{"compound": "amorphous SiO₂ with a surface fluorine density of 4.1 nm⁻²", "system": "C atom (bonded to H, 2 C and Hf; one of 8 alike) of intact adsorbed Hf(MeCp)2Me(OMe), θ = 0.69 nm⁻²", "method": "r2SCAN ΔSCF on r2SCAN+rVV10 geometries", "remark": "not checked against measurements; one small patch, and a learned potential made the glass; the surface is metastable, as it has a lower form; partly dissociated, with a bond stretched by over 18%", "core-level C 1s binding-energy shift (relative to C bonded to H, 2 C and Hf in gaseous Hf(MeCp)2Me(OMe), a mean over 8 such atoms) [eV]": 0.59, "initial-state part of the C 1s shift (relative to C bonded to H, 2 C and Hf in gaseous Hf(MeCp)2Me(OMe), a mean over 8 such atoms) [eV]": 1.11, "final-state (screening) part of the C 1s shift (relative to C bonded to H, 2 C and Hf in gaseous Hf(MeCp)2Me(OMe), a mean over 8 such atoms) [eV]": -0.52}
{"compound": "hydroxylated α-Al₂O₃(0001) slab carrying 15.3 bridging OH groups per square nanometer of surface", "system": "C atom (bonded to N and 3 C) of intact adsorbed Ta(NtBu)(NMe2)3, θ = 0.73 nm⁻²", "method": "HSE06 ΔSCF on r2SCAN+rVV10 geometries", "remark": "not checked against measurements", "core-level C 1s binding-energy shift (relative to C bonded to N and 3 C in gaseous Ta(NtBu)(NMe2)3) [eV]": -0.95}
{"compound": "(0001) face of ruthenium with 25% of its hcp hollows filled by oxygen in a 2×2 superstructure", "system": "C atom (bonded to 3 C and Ru; one of 3 alike) of intact adsorbed (2,4-dimethylpentadienyl)(ethylcyclopentadienyl)ruthenium, θ = 0.99 nm⁻²", "method": "PBEsol ΔSCF on r2SCAN+rVV10 geometries", "remark": "not checked against measurements", "core-level C 1s binding-energy shift (relative to C bonded to 3 C and Ru in gaseous Ru(EtCp)(dmpd), a mean over 3 such atoms, after adding the adsorbate-free surface's work function) [eV]": 0.34}
{"compound": "SiO₂ on the (0001) and (000-1) surfaces of 4H-SiC", "system": "C atom (bonded to 1 C at 1.52 Å and 3 Si at 1.97 to 1.98 Å; 1.6 Å from the defect's centre; 3.2 Å into the 4H-SiC from the interface at the C face (000-1) of 4H-SiC) at a Si vacancy (charge +2; 3.8 Å into the 4H-SiC from the interface at the C face (000-1) of 4H-SiC) in a stack", "method": "PBEsol ΔSCF on HSE06 geometries", "remark": "atoms' shifts narrowly missed their lab check; one small model of the interface; atoms move off their sites", "ΔBE(C 1s) vs. the interior average of defect-free 4H-SiC [eV]": 1.77, "ΔE_init(C 1s) relative to the mean binding energy inside defect-free 4H-SiC [eV]": 2.00, "core-hole screening component of the carbon 1s XPS shift from the mean peak position inside the 4H-SiC without the defect [eV]": -0.23}
{"compound": "bare AlN (101̄0) substrate", "system": "C atom (bonded to H, 2 C and Co; one of 5 alike) of intact adsorbed CoCp(CO)2, θ = 1.08 nm⁻²", "method": "HSE06 ΔSCF on r2SCAN+rVV10 geometries", "remark": "not checked against measurements", "core-level C 1s binding-energy shift (relative to C bonded to H, 2 C and Co in gaseous CoCp(CO)2) [eV]": -0.72}
{"compound": "clean β-Si₃N₄(0001) surface", "system": "C atom (in C5MoO5; bonded to O and Mo; one of 3 alike) of reacted Mo(CO)6 (split into C5MoO5 (on N and Si) and CO (on N and Si)), θ = 0.67 nm⁻²", "method": "r2SCAN ΔSCF on r2SCAN+rVV10 geometries", "remark": "not checked against measurements; the surface is metastable, as it has a lower form; other products may be lower", "core-electron binding-energy shift of C 1s relative to C bonded to O and Mo in molybdenum hexacarbonyl vapour [eV]": -1.36, "initial-state part of the C 1s shift (relative to C bonded to O and Mo in gaseous hexacarbonylmolybdenum) [eV]": -0.14, "final-state (screening) part of the C 1s shift (relative to C bonded to O and Mo in gaseous hexacarbonylmolybdenum) [eV]": -1.22}
{"compound": "adsorbate-free 4H-SiC(112̄0) surface", "system": "C atom (bonded to H, N and C, and to C of the surface; one of 2 alike) of intact adsorbed pyridine, θ = 0.93 nm⁻²", "method": "r2SCAN ΔSCF on r2SCAN+rVV10 geometries", "remark": "not checked against measurements", "C 1s core-level shift relative to the C bonded to H, N and C in gas-phase pyridine [eV]": -0.35, "initial-state part of the C 1s shift (relative to C bonded to H, N and C in gaseous pyridine) [eV]": 1.50, "final-state (screening) part of the C 1s shift (relative to C bonded to H, N and C in gaseous pyridine) [eV]": -1.85}
{"compound": "hydroxylated monoclinic HfO₂(1̄11) surface (2.3 terminal OH/nm², 2.3 bridging OH/nm²)", "system": "C atom (bonded to 3 H and C) of intact adsorbed HNEtMe, θ = 0.76 nm⁻²", "method": "HSE06 ΔSCF on r2SCAN+rVV10 geometries", "remark": "not checked against measurements", "core-level C 1s binding-energy shift (relative to C bonded to 3 H and C in gaseous HNEtMe) [eV]": -0.62}